Calculations on Ir<sub>2</sub>MnGa (P4/mmm, tetragonal) with r2SCAN yield a net magnetization of 0.00 μB/atom. With r2SCAN, we obtain for LiMgGe (Pmmn, orthorhombic) an electronic density of states at the Fermi level N(E<sub>F</sub>) of 0.14 per eV per atom.